Calculated properties

Crystal & Space group & Theory & Result \\
\hline
SrCuF$_4$ & I4/mcm & Boltzmann equation in the hybrid HSE06 & share of the lattice thermal conductivity that is tunnelling between modes at 300 K by the Boltzmann equation in HSE06 9.58 %; mean width of the phonons, as a share of their frequency, in HSE06 at 300 K 3.7 % \\
Lu2Hf2O7 & C2/m & Boltzmann equation in the hybrid HSE06 & share of the lattice thermal conductivity that is tunnelling between modes at 300 K by the Boltzmann equation in HSE06 5.64 %; ratio of the best direction's lattice thermal conductivity to the worst's at 300 K by the Boltzmann equation in HSE06 1.09; lattice thermal conductivity in HSE06 at 300 K in the worst direction 5.33 W/(m K); mean width of the phonons, as a share of their frequency, at 300 K by the Boltzmann equation in HSE06 3.08 %; mean lattice thermal conductivity at 300 K by the Boltzmann equation in HSE06 5.51 W/(m K) \\